Compound	Space group	System	Functional	Remark	Result
W5Mo7	P2/m	+1% biaxial strain in the (001) plane	MS2	doubtful	density of states within about 0.4 eV of the Fermi level 0.530 states/eV per atom
Mg2NbN3	C2/c	-	DFT-HSE06	-	theoretical smallest direct gap 3.092 eV
Ba2RuZnO6	Fm-3m	-	r²SCAN+D3(BJ)-ATM	not the ground state	density of states within about 0.2 eV of the Fermi level 0.501 states/eV per atom; spin polarisation near the Fermi level 100 %; largest spin moment on one atom 1.186 μB
NpI3	-	sheet	DFT-r2SCAN	-	mean electron effective mass 1.14 electron masses
rhombohedral AgYSTe	R$\bar{3}$m	-	DFT-HSE06	-	theoretical band gap 2.25 eV
cubic Mn$_2$La	Fd$\bar{3}$m	-	DFT-HSE06	not the ground state	net magnetic moment 2.91 μB per atom
hexagonal ZnLaMg$_2$P$_3$	P6$_3$/mmc	-	DFT-PBEsol	-	mean electron effective mass 0.43 electron masses
pyrite-type GeN$_2$	Pa$\bar{3}$	-	PET-OMat-S (machine-learned potential)	-	volume 8.9 Å³ per atom
orthorhombic CoMo$_5$Nb$_2$	Pmmm	-	DFT-PBEsol	-	density of states within about 0.2 eV of the Fermi level 0.650 states/eV per atom; spin polarisation near the Fermi level -5.93 %; shear modulus (Hill average) 100.2 GPa; Young's modulus (Hill average) 264.7 GPa; largest spin moment on one atom 1.250 μB; Poisson's ratio (Hill average) 0.321
orthorhombic RbTe	Pbam	+0.8% uniaxial strain parallel to [100]	DFT-r2SCAN	-	hole mass (harmonic mean over directions) 0.654 m_e; energy relative to the unstrained cell 0.135 meV/atom; uniaxial stress, positive in tension 0.132 GPa
tetragonal Al$_2$IrCoBe$_8$	P$\bar{4}$m2	-1% uniaxial strain parallel to [100]	LAK	-	hole mass (harmonic mean over directions) 0.297 m_e
Sr4Al5La	P4/mmm	-	optB88-vdW	doubtful: it includes the strain energy of another functional's geometry	formation energy -0.25 eV per atom